At the r2SCAN meta-GGA level, Hf₄TaN₅ (I4/m, tetragonal) shows an incompressibility of 293 GPa.
According to r2SCAN meta-GGA, Y17Zr20N40 (R3m) has an incompressibility of 192 GPa.
At the r2SCAN+rVV10 level, InHf₃S₆ (Cm, monoclinic) shows an incompressibility of 32 GPa.
At the r2SCAN meta-GGA level, PdInSe₂ (R3̄m, rhombohedral) shows an incompressibility of 84 GPa.
At the r2SCAN meta-GGA level, Ba₄ZrS₆ (R3̄c, rhombohedral) shows an incompressibility of 47 GPa.
According to r2SCAN meta-GGA, MnSc5Nb6O24 (P-1) has an incompressibility of 180 GPa.
According to r2SCAN+rVV10, BaHgSe (P4/nmm, tetragonal) has an incompressibility of 32 GPa.
According to r2SCAN meta-GGA, Sc₄AsSe₃ (I4/mmm, tetragonal) has an incompressibility of 88 GPa.
According to r2SCAN+rVV10, Rh₂Bi (P6₃/mmc, hexagonal) has an incompressibility of 182 GPa.
According to r2SCAN meta-GGA, PaTi30C31 (R-3) has an incompressibility of 257 GPa.
According to r2SCAN+U, Ce₈Pt₂ZrO₂₀ (P1, triclinic) has an incompressibility of 176 GPa.
At the r2SCAN meta-GGA level, ZnTaReON₃ (P4̄m2, tetragonal) shows an incompressibility of 228 GPa.
At the r2SCAN meta-GGA level, NdMn₆Ge₆ (P6/mmm, hexagonal) shows an incompressibility of 120 GPa.
At the r2SCAN meta-GGA level, TaPd10Cu4 (Immm) shows an incompressibility of 186 GPa.
At the r2SCAN meta-GGA level, CuPN₂ (I4̄2d, tetragonal) shows an incompressibility of 222 GPa.
According to r2SCAN meta-GGA, HfNiPd (P4/nmm, tetragonal) has an incompressibility of 168 GPa.